First-principles data

Formula & Case & Theory & Remark & Result \\
\hline
gaseous LaI2 & name: lanthanum diiodide & r2SCAN-D4//ωB97X-D3(BJ) & - & vertical ionization energy 5.89 eV \\
gaseous SeH(OtBu) & name: (tert-butoxo)hydridoselenium & PBE0-D3(BJ)//ωB97X-D3(BJ) & not checked against measurements & vertical ionization energy 8.72 eV; adiabatic electron affinity 0.72 eV; anion vertical detachment energy 2.26 eV \\
gaseous SnI4 & name: tin tetraiodide & r2SCAN-D4//ωB97X-D3(BJ) & not checked against measurements & vertical ionization energy 8.97 eV; adiabatic ionization energy 8.98 eV; adiabatic electron affinity 2.97 eV \\
gaseous PdO2 & name: palladium dioxide & B2GP-PLYP-D3(BJ)//ωB97X-D3(BJ) & not checked against measurements; a ground state's spin is unsure & vertical ionization energy 10.22 eV; adiabatic ionization energy 10.18 eV; adiabatic electron affinity 3.01 eV; anion vertical detachment energy 3.02 eV \\
gaseous Hf(MeCp)Me & name: methyl(methylcyclopentadienyl)hafnium & PBE0-D3(BJ)//ωB97X-D3(BJ) & not checked against measurements & vertical ionization energy 6.25 eV; adiabatic ionization energy 5.78 eV; vertical electron affinity 0.35 eV; adiabatic electron affinity 0.40 eV; anion vertical detachment energy 0.39 eV \\
gaseous AsCl2(OEt) & name: dichloro(ethoxy)arsine & CCSD(T)//ωB97X-D3(BJ) & not checked against measurements & vertical ionization energy 10.60 eV; adiabatic electron affinity 1.28 eV; anion vertical detachment energy 3.30 eV \\
gaseous ZrMeF3 & name: trifluoro(methyl)zirconium & CCSD(T)//ωB97X-D3(BJ) & not checked against measurements & vertical ionization energy 10.74 eV; adiabatic ionization energy 9.77 eV; adiabatic electron affinity 0.35 eV; anion vertical detachment energy 1.39 eV \\
gaseous Ru(chd) & name: (1,3-cyclohexadiene)ruthenium & CCSD(T)//ωB97X-D3(BJ) & not checked against measurements & vertical ionization energy 6.37 eV; adiabatic ionization energy 6.26 eV; vertical electron affinity 0.44 eV; adiabatic electron affinity 0.50 eV; anion vertical detachment energy 0.46 eV \\
gaseous AsH & name: arsenic monohydride & r2SCAN-D4//ωB97X-D3(BJ) & not checked against measurements & vertical ionization energy 9.79 eV; vertical electron affinity 1.04 eV; adiabatic electron affinity 1.05 eV; anion vertical detachment energy 1.05 eV \\
gaseous InCl2(NEtMe) & name: dichloro(ethylmethylamido)indium & B2GP-PLYP-D3(BJ)//ωB97X-D3(BJ) & not checked against measurements & vertical ionization energy 8.50 eV; vertical electron affinity 0.37 eV; adiabatic electron affinity 1.76 eV; anion vertical detachment energy 2.58 eV \\
gaseous SbOBr2 & name: dibromooxoantimony & PBE0-D3(BJ)//ωB97X-D3(BJ) & not checked against measurements; not a one-electron transition, so may not be a spectrum's first strong band & vertical ionization energy 10.07 eV \\
gaseous AlH(OEt) & name: ethoxohydridoaluminium & r2SCAN-D4//ωB97X-D3(BJ) & not checked against measurements & vertical ionization energy 7.73 eV; adiabatic ionization energy 6.91 eV; vertical electron affinity 0.63 eV; adiabatic electron affinity 1.00 eV; anion vertical detachment energy 1.34 eV \\
gaseous ReO2Br & name: bromodioxorhenium & r2SCAN-D4//ωB97X-D3(BJ) & not checked against measurements & vertical ionization energy 9.50 eV; adiabatic ionization energy 9.34 eV; vertical electron affinity 2.17 eV; adiabatic electron affinity 2.42 eV; anion vertical detachment energy 2.49 eV \\
gaseous MoMeF3 & name: trifluoro(methyl)molybdenum & ωB97M-V//ωB97X-D3(BJ) & not checked against measurements & vertical ionization energy 9.21 eV; adiabatic ionization energy 8.81 eV; vertical electron affinity 0.35 eV; adiabatic electron affinity 1.35 eV; anion vertical detachment energy 2.39 eV \\
gaseous SnH(NH2) & name: amidohydridotin & CCSD(T)//ωB97X-D3(BJ) & not checked against measurements & vertical ionization energy 8.83 eV; adiabatic ionization energy 8.56 eV; vertical electron affinity 0.29 eV; adiabatic electron affinity 0.51 eV; anion vertical detachment energy 0.68 eV \\
gaseous MnCl2 & name: manganese dichloride & r2SCAN-D4//ωB97X-D3(BJ) & not checked against measurements & vertical ionization energy 10.37 eV; adiabatic ionization energy 10.23 eV; vertical electron affinity 1.32 eV; adiabatic electron affinity 1.33 eV; anion vertical detachment energy 1.38 eV \\